Relaxed structures from a DFT study of Mo(CO)6 adsorbed on fluorinated rutile SnO2(110), with 4.7 terminal F and 4.7 bridging F per nm²

They can include metastable forms and reference structures, such as a clean host or a free molecule. Learned potentials proposed many of the starting structures, and made any amorphous part.

A slab (C6F24MoO90Sn48), relaxed in r2SCAN+rVV10 with the first 78 atoms held:
169
Lattice="11.7086 0 0 4.0184 10.9974 0 0 0 35" pbc="T T F"
F 2.622 1.834 5.001
F 5.241 3.667 5.001
F 7.865 5.499 5.001
F 10.487 7.33 5.001
F 13.108 9.16 5.001
F 4.019 10.996 5
F 7.162 0.92 5.77
F 9.783 2.751 5.77
F 12.404 4.586 5.769
F 3.317 6.419 5.77
F 5.939 8.251 5.77
F 8.559 10.085 5.769
Sn 11.705 0.003 6.897
Sn 2.618 1.837 6.897
Sn 5.239 3.67 6.898
Sn 7.86 5.502 6.898
Sn 10.481 7.336 6.897
Sn 13.102 9.168 6.897
O 9.626 0.186 7.003
O 4.697 1.655 7.011
O 12.247 2.019 7.004
O 7.318 3.487 7.01
O 3.159 3.853 7.006
O 9.939 5.321 7.011
O 5.781 5.686 7.006
O 12.559 7.154 7.012
O 8.402 7.519 7.005
O 3.473 8.987 7.01
O 11.023 9.352 7.005
O 6.094 10.82 7.011
Sn 5.851 0.004 7.1
Sn 8.472 1.837 7.101
Sn 11.093 3.67 7.098
Sn 13.714 5.503 7.1
Sn 4.627 7.336 7.1
Sn 7.248 9.169 7.099
O 7.161 0.921 8.353
O 9.782 2.755 8.352
O 12.402 4.587 8.352
O 3.316 6.42 8.352
O 5.937 8.254 8.352
O 8.558 10.087 8.352
O 11.704 0.006 8.982
O 2.617 1.838 8.983
O 5.239 3.671 8.984
O 7.86 5.503 8.984
O 10.481 7.336 8.983
O 13.102 9.17 8.983
Sn 1.308 0.92 10.277
Sn 3.929 2.753 10.277
Sn 6.55 4.586 10.278
Sn 9.171 6.419 10.278
Sn 11.792 8.252 10.277
Sn 14.413 10.085 10.277
O 9.217 0.771 10.363
Sn 7.162 0.921 10.416
O 5.106 1.071 10.364
O 11.839 2.604 10.364
Sn 9.783 2.753 10.415
O 7.727 2.903 10.363
O 2.751 4.437 10.364
Sn 12.404 4.586 10.414
O 10.348 4.736 10.364
O 5.373 6.27 10.362
Sn 3.317 6.42 10.415
O 12.969 6.569 10.362
O 7.994 8.103 10.363
Sn 5.938 8.252 10.415
O 3.882 8.402 10.363
O 10.614 9.936 10.362
Sn 8.559 10.085 10.415
O 6.503 10.235 10.362
O 11.706 0.004 11.594
O 2.618 1.837 11.595
O 5.239 3.671 11.595
O 7.86 5.504 11.595
O 10.482 7.336 11.595
O 13.102 9.169 11.594
O 7.163 0.921 12.458
O 9.784 2.753 12.458
O 12.404 4.586 12.457
O 3.318 6.42 12.458
O 5.938 8.252 12.458
O 8.558 10.084 12.458
Sn 11.706 0.004 13.627
Sn 2.619 1.837 13.631
Sn 5.238 3.669 13.631
Sn 7.861 5.503 13.627
Sn 10.483 7.336 13.631
Sn 13.102 9.168 13.631
O 9.649 0.153 13.694
O 4.675 1.687 13.69
O 12.272 1.986 13.696
O 7.295 3.52 13.694
O 3.184 3.819 13.692
O 9.917 5.354 13.695
O 5.805 5.651 13.697
O 12.538 7.186 13.691
O 8.427 7.485 13.695
O 3.449 9.019 13.695
O 11.046 9.319 13.69
O 6.072 10.852 13.694
Sn 5.851 0.003 13.768
Sn 8.473 1.837 13.771
Sn 11.094 3.67 13.773
Sn 13.715 5.503 13.771
Sn 4.628 7.335 13.774
Sn 7.249 9.169 13.773
O 7.159 0.918 15.072
O 9.781 2.752 15.072
O 12.405 4.587 15.073
O 3.316 6.418 15.073
O 5.94 8.253 15.073
O 8.562 10.087 15.075
O 11.706 0.003 15.694
O 2.627 1.835 15.7
O 5.237 3.661 15.701
O 7.861 5.503 15.694
O 10.484 7.343 15.701
O 13.095 9.168 15.701
Sn 1.306 0.921 16.939
Sn 6.549 4.588 16.939
Sn 9.172 6.416 16.939
Sn 14.416 10.083 16.938
Sn 3.928 2.753 16.962
Sn 11.793 8.25 16.962
O 9.238 0.735 17.058
Sn 7.165 0.922 17.148
O 5.085 1.102 17.081
O 11.859 2.57 17.05
O 7.702 2.933 17.059
O 2.775 4.403 17.061
O 10.324 4.765 17.052
O 5.397 6.239 17.052
O 12.947 6.601 17.061
O 8.02 8.072 17.062
O 3.863 8.434 17.052
O 10.639 9.904 17.081
O 6.484 10.268 17.062
Sn 9.784 2.753 17.153
Sn 12.404 4.585 17.155
Sn 3.318 6.419 17.155
Sn 5.939 8.252 17.155
Sn 8.558 10.083 17.155
F 11.705 0.004 18.277
F 2.595 1.838 18.278
F 5.247 3.688 18.281
F 7.861 5.501 18.277
F 10.476 7.313 18.278
F 13.123 9.169 18.281
F 7.174 0.927 19.066
F 9.768 2.741 19.056
F 12.397 4.579 19.057
F 3.325 6.422 19.057
F 5.95 8.258 19.058
F 8.564 10.088 19.07
O 4.483 1.908 20.304
O 11.184 9.064 20.307
C 5.069 1.274 21.047
C 10.789 9.832 21.049
O 8.698 1.99 21.899
C 7.78 1.351 22.099
Mo 6.104 0.183 22.456
C 8.44 10.008 22.697
O 7.511 9.36 22.804
C 5.46 1.523 23.88
C 11.153 10.113 23.882
O 5.107 2.267 24.668
O 11.728 9.524 24.671

A slab (C6F24MoO90Sn48), relaxed in r2SCAN+rVV10 with the first 78 atoms held:
169
Lattice="11.7086 0 0 4.0184 10.9974 0 0 0 35" pbc="T T F"
F 2.622 1.834 5.001
F 5.241 3.667 5.001
F 7.865 5.499 5.001
F 10.487 7.33 5.001
F 13.108 9.16 5.001
F 4.019 10.996 5
F 7.162 0.92 5.77
F 9.783 2.751 5.77
F 12.404 4.586 5.769
F 3.317 6.419 5.77
F 5.939 8.251 5.77
F 8.559 10.085 5.769
Sn 11.705 0.003 6.897
Sn 2.618 1.837 6.897
Sn 5.239 3.67 6.898
Sn 7.86 5.502 6.898
Sn 10.481 7.336 6.897
Sn 13.102 9.168 6.897
O 9.626 0.186 7.003
O 4.697 1.655 7.011
O 12.247 2.019 7.004
O 7.318 3.487 7.01
O 3.159 3.853 7.006
O 9.939 5.321 7.011
O 5.781 5.686 7.006
O 12.559 7.154 7.012
O 8.402 7.519 7.005
O 3.473 8.987 7.01
O 11.023 9.352 7.005
O 6.094 10.82 7.011
Sn 5.851 0.004 7.1
Sn 8.472 1.837 7.101
Sn 11.093 3.67 7.098
Sn 13.714 5.503 7.1
Sn 4.627 7.336 7.1
Sn 7.248 9.169 7.099
O 7.161 0.921 8.353
O 9.782 2.755 8.352
O 12.402 4.587 8.352
O 3.316 6.42 8.352
O 5.937 8.254 8.352
O 8.558 10.087 8.352
O 11.704 0.006 8.982
O 2.617 1.838 8.983
O 5.239 3.671 8.984
O 7.86 5.503 8.984
O 10.481 7.336 8.983
O 13.102 9.17 8.983
Sn 1.308 0.92 10.277
Sn 3.929 2.753 10.277
Sn 6.55 4.586 10.278
Sn 9.171 6.419 10.278
Sn 11.792 8.252 10.277
Sn 14.413 10.085 10.277
O 9.217 0.771 10.363
Sn 7.162 0.921 10.416
O 5.106 1.071 10.364
O 11.839 2.604 10.364
Sn 9.783 2.753 10.415
O 7.727 2.903 10.363
O 2.751 4.437 10.364
Sn 12.404 4.586 10.414
O 10.348 4.736 10.364
O 5.373 6.27 10.362
Sn 3.317 6.42 10.415
O 12.969 6.569 10.362
O 7.994 8.103 10.363
Sn 5.938 8.252 10.415
O 3.882 8.402 10.363
O 10.614 9.936 10.362
Sn 8.559 10.085 10.415
O 6.503 10.235 10.362
O 11.706 0.004 11.594
O 2.618 1.837 11.595
O 5.239 3.671 11.595
O 7.86 5.504 11.595
O 10.482 7.336 11.595
O 13.102 9.169 11.594
O 7.162 0.92 12.459
O 9.783 2.752 12.459
O 12.402 4.585 12.457
O 3.316 6.419 12.455
O 5.94 8.254 12.456
O 8.56 10.086 12.459
Sn 11.707 0.005 13.628
Sn 2.618 1.837 13.63
Sn 5.24 3.67 13.631
Sn 7.86 5.502 13.632
Sn 10.482 7.335 13.631
Sn 13.102 9.168 13.629
O 9.65 0.152 13.698
O 4.674 1.688 13.696
O 12.271 1.986 13.694
O 7.295 3.521 13.694
O 3.184 3.819 13.696
O 9.916 5.354 13.696
O 5.804 5.653 13.693
O 12.537 7.185 13.692
O 8.426 7.485 13.696
O 3.45 9.019 13.694
O 11.047 9.318 13.695
O 6.072 10.852 13.692
Sn 5.852 0.004 13.775
Sn 8.473 1.837 13.774
Sn 11.093 3.669 13.774
Sn 13.712 5.501 13.767
Sn 4.628 7.337 13.763
Sn 7.251 9.17 13.771
O 7.161 0.921 15.076
O 9.783 2.754 15.076
O 12.405 4.587 15.075
O 3.317 6.42 15.063
O 5.937 8.252 15.069
O 8.558 10.084 15.076
O 0.003 0.004 15.697
O 2.618 1.833 15.701
O 5.241 3.672 15.702
O 7.859 5.502 15.702
O 10.483 7.335 15.702
O 13.101 9.162 15.698
Sn 3.93 2.751 16.945
Sn 9.172 6.417 16.947
Sn 14.413 10.087 16.934
Sn 1.308 0.92 16.953
Sn 6.551 4.584 16.956
Sn 11.792 8.251 16.954
O 9.241 0.738 17.051
O 5.083 1.1 17.061
O 11.864 2.571 17.062
O 7.705 2.935 17.064
O 2.777 4.405 17.057
O 10.328 4.768 17.063
O 5.396 6.237 17.061
Sn 3.317 6.417 17.131
O 12.95 6.603 17.064
O 8.014 8.068 17.064
Sn 5.939 8.251 17.144
O 3.859 8.433 17.06
O 10.638 9.901 17.063
O 6.478 10.264 17.066
Sn 7.163 0.92 17.157
Sn 9.784 2.752 17.157
Sn 12.405 4.585 17.157
Sn 8.56 10.084 17.159
F 11.697 0 18.28
F 2.62 1.838 18.286
F 5.235 3.665 18.285
F 7.865 5.504 18.287
F 10.481 7.333 18.288
F 13.112 9.174 18.283
F 3.33 6.425 19.045
F 7.167 0.912 19.06
F 9.79 2.746 19.06
F 12.427 4.596 19.062
F 5.915 8.24 19.057
F 8.546 10.074 19.062
O 5.752 5.65 20.517
O 13.003 7.552 20.795
O 5.066 10.336 20.945
C 5.135 6.383 21.129
C 14.014 7.571 21.315
C 4.719 9.364 21.421
Mo 4.078 7.651 22.401
C 3.442 5.973 23.4
C 5.778 7.761 23.549
C 14.813 8.848 23.757
O 3.085 5.042 23.952
O 6.714 7.831 24.195
O 14.285 9.504 24.525

A slab (C6F24MoO90Sn48), relaxed in r2SCAN+rVV10 with the first 78 atoms held:
169
Lattice="11.7086 0 0 4.0184 10.9974 0 0 0 35" pbc="T T F"
F 2.622 1.834 5.001
F 5.241 3.667 5.001
F 7.865 5.499 5.001
F 10.487 7.33 5.001
F 13.108 9.16 5.001
F 4.019 10.996 5
F 7.162 0.92 5.77
F 9.783 2.751 5.77
F 12.404 4.586 5.769
F 3.317 6.419 5.77
F 5.939 8.251 5.77
F 8.559 10.085 5.769
Sn 11.705 0.003 6.897
Sn 2.618 1.837 6.897
Sn 5.239 3.67 6.898
Sn 7.86 5.502 6.898
Sn 10.481 7.336 6.897
Sn 13.102 9.168 6.897
O 9.626 0.186 7.003
O 4.697 1.655 7.011
O 12.247 2.019 7.004
O 7.318 3.487 7.01
O 3.159 3.853 7.006
O 9.939 5.321 7.011
O 5.781 5.686 7.006
O 12.559 7.154 7.012
O 8.402 7.519 7.005
O 3.473 8.987 7.01
O 11.023 9.352 7.005
O 6.094 10.82 7.011
Sn 5.851 0.004 7.1
Sn 8.472 1.837 7.101
Sn 11.093 3.67 7.098
Sn 13.714 5.503 7.1
Sn 4.627 7.336 7.1
Sn 7.248 9.169 7.099
O 7.161 0.921 8.353
O 9.782 2.755 8.352
O 12.402 4.587 8.352
O 3.316 6.42 8.352
O 5.937 8.254 8.352
O 8.558 10.087 8.352
O 11.704 0.006 8.982
O 2.617 1.838 8.983
O 5.239 3.671 8.984
O 7.86 5.503 8.984
O 10.481 7.336 8.983
O 13.102 9.17 8.983
Sn 1.308 0.92 10.277
Sn 3.929 2.753 10.277
Sn 6.55 4.586 10.278
Sn 9.171 6.419 10.278
Sn 11.792 8.252 10.277
Sn 14.413 10.085 10.277
O 9.217 0.771 10.363
Sn 7.162 0.921 10.416
O 5.106 1.071 10.364
O 11.839 2.604 10.364
Sn 9.783 2.753 10.415
O 7.727 2.903 10.363
O 2.751 4.437 10.364
Sn 12.404 4.586 10.414
O 10.348 4.736 10.364
O 5.373 6.27 10.362
Sn 3.317 6.42 10.415
O 12.969 6.569 10.362
O 7.994 8.103 10.363
Sn 5.938 8.252 10.415
O 3.882 8.402 10.363
O 10.614 9.936 10.362
Sn 8.559 10.085 10.415
O 6.503 10.235 10.362
O 11.706 0.004 11.594
O 2.618 1.837 11.595
O 5.239 3.671 11.595
O 7.86 5.504 11.595
O 10.482 7.336 11.595
O 13.102 9.169 11.594
O 7.161 0.92 12.467
O 9.776 2.748 12.46
O 12.404 4.587 12.455
O 3.324 6.425 12.46
O 5.939 8.254 12.466
O 8.559 10.085 12.465
Sn 11.706 0.004 13.626
Sn 2.619 1.837 13.627
Sn 5.241 3.67 13.631
Sn 7.859 5.503 13.631
Sn 10.481 7.336 13.628
Sn 13.102 9.169 13.626
O 9.65 0.154 13.71
O 4.674 1.689 13.715
O 12.271 1.987 13.706
O 7.296 3.521 13.711
O 3.184 3.821 13.707
O 9.916 5.352 13.707
O 5.804 5.653 13.712
O 12.538 7.186 13.706
O 8.426 7.484 13.715
O 3.45 9.019 13.71
O 11.047 9.317 13.714
O 6.071 10.854 13.714
Sn 5.851 0.004 13.78
Sn 8.47 1.835 13.782
Sn 11.087 3.666 13.753
Sn 2.012 5.507 13.753
Sn 4.63 7.338 13.781
Sn 7.249 9.169 13.78
O 7.163 0.922 15.096
O 9.789 2.759 15.089
O 12.404 4.587 15.055
O 3.311 6.415 15.089
O 5.937 8.251 15.095
O 8.559 10.085 15.091
O 11.703 0.009 15.706
O 2.614 1.849 15.712
O 5.239 3.677 15.716
O 7.861 5.496 15.716
O 10.486 7.324 15.712
O 13.106 9.163 15.706
Sn 1.312 0.914 16.945
Sn 11.788 8.259 16.945
Sn 14.414 10.085 16.946
Sn 3.934 2.75 16.953
Sn 6.55 4.586 16.966
Sn 9.166 6.423 16.954
O 9.248 0.746 17.099
O 5.084 1.103 17.091
O 11.873 2.579 17.117
O 7.713 2.939 17.113
O 2.763 4.4 17.114
Sn 12.404 4.586 17.092
O 10.338 4.773 17.115
O 5.387 6.234 17.112
O 12.936 6.594 17.118
O 8.016 8.07 17.091
O 3.852 8.427 17.099
O 10.637 9.903 17.086
O 6.482 10.267 17.086
Sn 7.162 0.919 17.174
Sn 9.783 2.753 17.167
Sn 3.317 6.42 17.166
Sn 5.938 8.253 17.174
Sn 8.559 10.085 17.17
F 2.608 1.85 18.316
F 5.232 3.671 18.311
F 7.868 5.502 18.312
F 10.492 7.323 18.316
F 13.101 9.178 18.29
F 4.018 10.992 18.29
F 7.183 0.923 19.084
F 9.878 2.803 19.097
F 12.404 4.586 19.093
F 3.224 6.369 19.096
F 5.917 8.249 19.084
F 8.559 10.085 19.079
O 12.137 1.416 20.631
O 12.68 7.752 20.634
C 12.201 2.544 20.702
C 12.62 6.624 20.704
O 3.876 4.141 21.175
O 9.243 5.021 21.203
C 2.758 4.311 21.252
C 10.362 4.853 21.271
Mo 12.415 4.583 21.389
C 12.187 3.431 23.015
C 12.66 5.73 23.016
O 12.055 2.876 24.007
O 12.802 6.282 24.009

A slab (C6F24MoO90Sn48, net moment 0.1 μB), relaxed in r2SCAN+rVV10 with the first 78 atoms held:
169
Lattice="11.7086 0 0 4.0184 10.9974 0 0 0 35" pbc="T T F"
F 2.622 1.834 5.001
F 5.241 3.667 5.001
F 7.865 5.499 5.001
F 10.487 7.33 5.001
F 13.108 9.16 5.001
F 4.019 10.996 5
F 7.162 0.92 5.77
F 9.783 2.751 5.77
F 12.404 4.586 5.769
F 3.317 6.419 5.77
F 5.939 8.251 5.77
F 8.559 10.085 5.769
Sn 11.705 0.003 6.897
Sn 2.618 1.837 6.897
Sn 5.239 3.67 6.898
Sn 7.86 5.502 6.898
Sn 10.481 7.336 6.897
Sn 13.102 9.168 6.897
O 9.626 0.186 7.003
O 4.697 1.655 7.011
O 12.247 2.019 7.004
O 7.318 3.487 7.01
O 3.159 3.853 7.006
O 9.939 5.321 7.011
O 5.781 5.686 7.006
O 12.559 7.154 7.012
O 8.402 7.519 7.005
O 3.473 8.987 7.01
O 11.023 9.352 7.005
O 6.094 10.82 7.011
Sn 5.851 0.004 7.1
Sn 8.472 1.837 7.101
Sn 11.093 3.67 7.098
Sn 13.714 5.503 7.1
Sn 4.627 7.336 7.1
Sn 7.248 9.169 7.099
O 7.161 0.921 8.353
O 9.782 2.755 8.352
O 12.402 4.587 8.352
O 3.316 6.42 8.352
O 5.937 8.254 8.352
O 8.558 10.087 8.352
O 11.704 0.006 8.982
O 2.617 1.838 8.983
O 5.239 3.671 8.984
O 7.86 5.503 8.984
O 10.481 7.336 8.983
O 13.102 9.17 8.983
Sn 1.308 0.92 10.277
Sn 3.929 2.753 10.277
Sn 6.55 4.586 10.278
Sn 9.171 6.419 10.278
Sn 11.792 8.252 10.277
Sn 14.413 10.085 10.277
O 9.217 0.771 10.363
Sn 7.162 0.921 10.416
O 5.106 1.071 10.364
O 11.839 2.604 10.364
Sn 9.783 2.753 10.415
O 7.727 2.903 10.363
O 2.751 4.437 10.364
Sn 12.404 4.586 10.414
O 10.348 4.736 10.364
O 5.373 6.27 10.362
Sn 3.317 6.42 10.415
O 12.969 6.569 10.362
O 7.994 8.103 10.363
Sn 5.938 8.252 10.415
O 3.882 8.402 10.363
O 10.614 9.936 10.362
Sn 8.559 10.085 10.415
O 6.503 10.235 10.362
O 11.706 0.004 11.594
O 2.618 1.837 11.595
O 5.239 3.671 11.595
O 7.86 5.504 11.595
O 10.482 7.336 11.595
O 13.102 9.169 11.594
O 7.162 0.921 12.458
O 9.783 2.754 12.458
O 12.403 4.587 12.458
O 3.318 6.42 12.459
O 5.938 8.252 12.459
O 8.558 10.085 12.458
Sn 11.706 0.004 13.626
Sn 2.619 1.838 13.63
Sn 5.238 3.67 13.631
Sn 7.86 5.503 13.627
Sn 10.482 7.337 13.631
Sn 13.102 9.168 13.63
O 9.649 0.153 13.695
O 4.675 1.687 13.692
O 12.272 1.986 13.697
O 7.294 3.521 13.696
O 3.183 3.82 13.694
O 9.916 5.354 13.697
O 5.804 5.652 13.698
O 12.538 7.187 13.693
O 8.426 7.486 13.696
O 3.449 9.02 13.697
O 11.046 9.319 13.692
O 6.072 10.853 13.696
Sn 5.851 0.004 13.769
Sn 8.473 1.837 13.771
Sn 11.094 3.67 13.774
Sn 13.715 5.503 13.772
Sn 4.627 7.336 13.774
Sn 7.249 9.169 13.773
O 7.159 0.919 15.074
O 9.781 2.752 15.074
O 12.405 4.587 15.075
O 3.316 6.419 15.075
O 5.94 8.254 15.075
O 8.562 10.088 15.077
O 11.706 0.004 15.695
O 2.627 1.835 15.701
O 5.237 3.662 15.702
O 7.86 5.504 15.695
O 10.483 7.344 15.701
O 13.095 9.17 15.701
Sn 1.306 0.922 16.939
Sn 6.549 4.589 16.939
Sn 9.171 6.417 16.939
Sn 14.415 10.084 16.938
Sn 3.927 2.755 16.96
Sn 11.793 8.251 16.96
O 9.238 0.736 17.062
Sn 7.164 0.923 17.149
O 5.085 1.103 17.086
O 11.858 2.571 17.054
O 7.701 2.934 17.063
O 2.775 4.404 17.063
O 10.323 4.766 17.055
O 5.397 6.24 17.055
O 12.947 6.602 17.063
O 8.02 8.073 17.066
O 3.862 8.435 17.055
O 10.638 9.905 17.085
O 6.484 10.27 17.066
Sn 9.783 2.754 17.154
Sn 12.403 4.586 17.155
Sn 3.318 6.42 17.156
Sn 5.938 8.253 17.156
Sn 8.557 10.084 17.156
F 11.704 0.005 18.278
F 2.595 1.839 18.279
F 5.246 3.689 18.282
F 7.86 5.502 18.279
F 10.476 7.314 18.279
F 13.123 9.169 18.281
F 7.171 0.927 19.069
F 9.765 2.741 19.059
F 12.397 4.581 19.058
F 3.324 6.424 19.058
F 5.951 8.261 19.06
F 8.567 10.091 19.073
O 4.477 1.925 20.299
O 11.203 9.054 20.3
C 5.063 1.28 21.03
C 10.797 9.825 21.031
O 8.688 1.989 21.929
C 7.77 1.347 22.114
Mo 6.089 0.172 22.436
C 8.419 9.99 22.613
O 7.488 9.339 22.677
C 5.419 1.495 23.863
C 11.119 10.087 23.864
O 5.051 2.228 24.654
O 11.682 9.49 24.656

A slab (C6F24MoO90Sn48), relaxed in r2SCAN+rVV10 with the first 78 atoms held:
169
Lattice="11.7086 0 0 4.0184 10.9974 0 0 0 35" pbc="T T F"
F 2.622 1.834 5.001
F 5.241 3.667 5.001
F 7.865 5.499 5.001
F 10.487 7.33 5.001
F 13.108 9.16 5.001
F 4.019 10.996 5
F 7.162 0.92 5.77
F 9.783 2.751 5.77
F 12.404 4.586 5.769
F 3.317 6.419 5.77
F 5.939 8.251 5.77
F 8.559 10.085 5.769
Sn 11.705 0.003 6.897
Sn 2.618 1.837 6.897
Sn 5.239 3.67 6.898
Sn 7.86 5.502 6.898
Sn 10.481 7.336 6.897
Sn 13.102 9.168 6.897
O 9.626 0.186 7.003
O 4.697 1.655 7.011
O 12.247 2.019 7.004
O 7.318 3.487 7.01
O 3.159 3.853 7.006
O 9.939 5.321 7.011
O 5.781 5.686 7.006
O 12.559 7.154 7.012
O 8.402 7.519 7.005
O 3.473 8.987 7.01
O 11.023 9.352 7.005
O 6.094 10.82 7.011
Sn 5.851 0.004 7.1
Sn 8.472 1.837 7.101
Sn 11.093 3.67 7.098
Sn 13.714 5.503 7.1
Sn 4.627 7.336 7.1
Sn 7.248 9.169 7.099
O 7.161 0.921 8.353
O 9.782 2.755 8.352
O 12.402 4.587 8.352
O 3.316 6.42 8.352
O 5.937 8.254 8.352
O 8.558 10.087 8.352
O 11.704 0.006 8.982
O 2.617 1.838 8.983
O 5.239 3.671 8.984
O 7.86 5.503 8.984
O 10.481 7.336 8.983
O 13.102 9.17 8.983
Sn 1.308 0.92 10.277
Sn 3.929 2.753 10.277
Sn 6.55 4.586 10.278
Sn 9.171 6.419 10.278
Sn 11.792 8.252 10.277
Sn 14.413 10.085 10.277
O 9.217 0.771 10.363
Sn 7.162 0.921 10.416
O 5.106 1.071 10.364
O 11.839 2.604 10.364
Sn 9.783 2.753 10.415
O 7.727 2.903 10.363
O 2.751 4.437 10.364
Sn 12.404 4.586 10.414
O 10.348 4.736 10.364
O 5.373 6.27 10.362
Sn 3.317 6.42 10.415
O 12.969 6.569 10.362
O 7.994 8.103 10.363
Sn 5.938 8.252 10.415
O 3.882 8.402 10.363
O 10.614 9.936 10.362
Sn 8.559 10.085 10.415
O 6.503 10.235 10.362
O 11.706 0.004 11.594
O 2.618 1.837 11.595
O 5.239 3.671 11.595
O 7.86 5.504 11.595
O 10.482 7.336 11.595
O 13.102 9.169 11.594
O 7.162 0.92 12.46
O 9.783 2.753 12.46
O 12.402 4.586 12.459
O 3.315 6.419 12.456
O 5.939 8.254 12.456
O 8.561 10.087 12.459
Sn 11.706 0.005 13.628
Sn 2.618 1.838 13.63
Sn 5.24 3.67 13.631
Sn 7.86 5.503 13.631
Sn 10.482 7.336 13.63
Sn 13.102 9.169 13.628
O 9.65 0.153 13.7
O 4.674 1.688 13.698
O 12.271 1.987 13.696
O 7.295 3.521 13.697
O 3.183 3.82 13.698
O 9.916 5.354 13.698
O 5.804 5.653 13.694
O 12.537 7.186 13.694
O 8.426 7.486 13.697
O 3.45 9.02 13.696
O 11.046 9.318 13.696
O 6.072 10.852 13.694
Sn 5.852 0.005 13.775
Sn 8.473 1.837 13.775
Sn 11.093 3.67 13.774
Sn 13.712 5.502 13.77
Sn 4.627 7.336 13.763
Sn 7.251 9.171 13.768
O 7.161 0.922 15.078
O 9.783 2.755 15.077
O 12.405 4.588 15.078
O 3.317 6.421 15.069
O 5.936 8.252 15.066
O 8.557 10.085 15.077
O 0.003 0.005 15.699
O 2.618 1.836 15.703
O 5.24 3.673 15.703
O 7.858 5.503 15.703
O 10.484 7.336 15.703
O 13.1 9.163 15.698
Sn 3.93 2.753 16.947
Sn 9.172 6.418 16.946
Sn 14.412 10.088 16.933
Sn 1.308 0.922 16.953
Sn 6.551 4.585 16.955
Sn 11.791 8.253 16.953
O 9.24 0.739 17.054
O 5.082 1.101 17.066
O 11.864 2.572 17.066
O 7.704 2.936 17.067
O 2.777 4.407 17.066
O 10.327 4.769 17.065
O 5.395 6.238 17.066
Sn 3.317 6.419 17.14
O 12.951 6.605 17.07
O 8.014 8.069 17.063
Sn 5.939 8.252 17.134
O 3.86 8.435 17.064
O 10.637 9.902 17.066
O 6.476 10.265 17.068
Sn 7.162 0.921 17.159
Sn 9.783 2.753 17.158
Sn 12.405 4.587 17.159
Sn 8.559 10.085 17.159
F 2.62 1.838 18.289
F 5.235 3.668 18.288
F 7.864 5.506 18.288
F 10.48 7.335 18.288
F 13.111 9.177 18.282
F 15.714 10.996 18.284
F 7.167 0.912 19.062
F 9.789 2.746 19.062
F 12.422 4.599 19.064
F 3.337 6.435 19.056
F 5.924 8.241 19.05
F 8.539 10.07 19.065
O 5.808 5.69 20.517
O 5.461 10.515 20.814
O 13.243 7.843 20.89
C 5.289 6.505 21.113
C 5.083 9.566 21.31
C 14.276 7.859 21.363
Mo 4.388 7.91 22.369
C 6.157 7.965 23.412
C 3.706 6.324 23.482
C 3.534 9.226 23.695
O 7.137 7.999 23.993
O 3.324 5.45 24.105
O 14.772 9.945 24.444
